DFT results

1. TiIr₃O₈ (Cmmm), uniaxial strain ∥ [001]: +2%: DFT-PBEsol lattice constant a 6.341 Å, lattice constant b 6.368 Å, lattice constant c 6.333 Å, density 9.774 g/cm³, mean distance to the nearest neighbour 1.960 Å, shortest distance from Ti to its first shell of neighbours 1.958 Å